crystal & symmetry & functional & result \\
\hline
Mg$_{2}$CdZn$_{2}$S$_{5}$ & I-4m2 & Boltzmann equation in r2SCAN+rVV10 & share of the lattice thermal conductivity that is tunnelling between modes at 300 K by the Boltzmann equation in r2SCAN 2.00 %; ratio of the best direction's lattice thermal conductivity to the worst's at 300 K by the Boltzmann equation in r2SCAN 1.72; lattice thermal conductivity in its worst direction at 300 K by the Boltzmann equation in r2SCAN 6.20 W/(m K); mean width of the phonons, as a share of their frequency, at 300 K by the Boltzmann equation in r2SCAN 1.40 %; mean lattice thermal conductivity at 300 K by the Boltzmann equation in r2SCAN 9.18 W/(m K) \\
Ca$_{2}$ZrF$_{8}$ & P-42$_{1}$c & HSE06 & calculated least direct gap 9.00 eV; calculated band gap with spin-orbit coupling 8.96 eV \\